{"formula": "Ta3NbO10", "sg": "Amm2", "xc": "WC", "calculated band gap [eV]": 2.63}
{"formula": "BaCaLiMgZn2", "sg": "Pm", "xc": "SevenNet-0 (machine-learned potential)", "volume [Å³ per atom]": 26.5}
{"formula": "Al2PSb", "sg": "P3m1", "xc": "HSE06@PBE", "calculated band gap [eV]": 0.89}
{"formula": "Y2GaInN4", "sg": "R-3m", "case": "neutral vacancy on the indium sublattice (V_{In}), periodic cell with 32 atoms", "xc": "PBEsol", "remark": "doubtful: the moment doesn't fit the electron count, so bands are partly filled on this k-mesh", "net spin moment of the cell [μB]": 1.107, "largest spin moment on one atom [μB]": 0.105}
{"formula": "(001) TiV3O8 surface", "sg": "Immm", "case": "9.8-Å-thick slab", "xc": "HSE06", "net moment [μB per atom]": 0.25}
{"formula": "(110) D03 Fe3Ga surface", "case": "8.0-Å-thick slab", "xc": "PBEsol", "mean distance to the nearest neighbour [Å]": 2.427, "distance between the film's outermost nuclei [Å]": 6.626, "shortest distance between two atoms [Å]": 2.383}
{"formula": "(11-20) PtCuAl4 surface", "sg": "R-3m", "case": "6.2-Å-thick slab", "xc": "r²SCAN+SOC", "work function [eV]": 4.54}
{"formula": "InGaN2", "sg": "P3m1", "case": "mercury replacing indium (Hg_{In}), 1 out of 9", "xc": "PBEsol", "remark": "doubtful: the moment doesn't fit the electron count, so bands are partly filled on this k-mesh", "net spin moment of the cell [μB]": 0.785, "largest spin moment on one atom [μB]": 0.116}
{"formula": "Ta3NbS8", "sg": "Pmm2", "case": "neutral interstitial nitrogen (N_{i}), periodic cell with 24 atoms", "xc": "optB88-vdW", "remark": "doubtful", "density of states within about 0.4 eV of the Fermi level [states/eV per atom]": 0.430}
{"formula": "WMo3N4", "sg": "P-3m1", "case": "tantalum replacing tungsten (Ta_{W}), 1 out of 4", "xc": "PBE", "density of states within about 0.4 eV of the Fermi level [states/eV per atom]": 0.373}
{"formula": "(100) CsCNS surface", "sg": "Pnma", "case": "7.9-Å-thick slab", "xc": "PBEsol", "ionization potential [eV]": 5.47}
{"formula": "(10-10) PtSb2 surface", "sg": "P-3m1", "case": "3.5-Å-thick slab", "xc": "r2SCAN", "work function [eV]": 4.91}